Computed values

When Mg2Hg2OF6 [Fd-3m] is calculated with r2SCAN meta-GGA, the energy of formation is -2.65 eV/atom.
We ran r2SCAN+U+rVV10 on Cs2LiCrI6 [P-3m1] and found that its hole mass (in the ab plane) is 0.84 m_e and its hole mass (along c) is 1.6 m_e.